{"formula": "Y2Pd6B", "sg": "Fm-3m", "case": "neutral Pd-on-Y antisite, 36-atom cell", "xc": "DFT (r2SCAN)", "mean outward shift of the defect site's first shell of neighbours [Å]": -0.036, "largest shift of a host atom [Å]": 0.036}
{"formula": "TlMnSbI6 (11-20) surface", "sg": "P312", "case": "3.8 Å thick layer", "xc": "r2SCAN+rVV10", "net moment [μB per atom]": 0.56}
{"formula": "TaNbMo2", "sg": "P4/mmm", "case": "(110) surface, 9.0 Å film", "xc": "HSEsol+SOC", "density of states within about 0.2 eV of the Fermi level [states/eV per atom]": 0.675}
{"formula": "Sr2PdZn5", "sg": "P21/m", "case": "Ga substituting for Zn (3-fold site), 1 in 20", "xc": "optB88-vdW", "density of states within about 0.4 eV of the Fermi level [states/eV per atom]": 0.480}